Simulation summary

With DFT (PBEsol), we obtain for InScO3 in R-3 a static refractive index n(0) averaged over directions of 2.184.
With DFT (PBEsol), we obtain for K2TeCl4I2 in I4/m an incompressibility of 9 GPa.
Calculations on BiSbF6 in Amm2 with DFT (LDA) (remark: doubtful: it includes the strain energy of another functional's geometry) yield a mixing energy relative to BiF3 and SbF3 in the Cmcm structure of 0.579 meV atom⁻¹.
Calculations on SnLiAs in R-3m (-2% biaxial strain in the (10-10) plane) with LAK yield an atomic volume of 23.7 Å³ per atom.
Calculations on Al3BP4 in Pmm2 with GFN1-xTB (tight binding) yield an atomic volume of 19.0 Å³ per atom.
Calculations on Pb4ZnS2Te3 in R3m with DFT (LDA) yield an average electron effective mass of 0.86 m_0.
Calculations on ZnSiP2 in Cm with DFT (r2SCAN) yield a formation energy from the elements of -0.35 eV atom⁻¹. In experiments on ZnSiP2 (I-42d), the formation enthalpy is -123.9 kJ/mol.
Calculations on Sc4Zr2In2ON in I4/mmm with DFT (LDA) yield an electronic DOS in a window of about ±0.4 eV centered on the Fermi energy of 0.642 states/eV per atom.
Calculations on Al2InP2Sb in Cm (+2.4% uniaxial strain along [100], other dimensions held) with DFT (r2SCAN) yield an average nearest-neighbor distance ⟨d_NN⟩ of 2.469 Å, a shortest center-to-vertex distance in the Sb coordination polyhedron of 2.636 Å and a maximum distance from Sb to its first-shell neighbors of 2.844 Å.
Calculations on ZnAu2Pt in P4/mmm with rMS-RPBEl yield a formation energy from the elements of -0.26 eV atom⁻¹.
Calculations on ordered Hg0.25Zn0.75S in Cm with DFT (PBEsol) yield an atomic volume of 20.6 Å³ per atom.
With r²SCAN+rVV10, we obtain for ordered CuIn0.5Ga0.5O2 in C2/m a theoretical lowest direct bandgap of 1.048 eV.